Computed values

Ta4CuGa (I422) / PET-OMat-S (machine-learned potential) / volume: 17 A^3/atom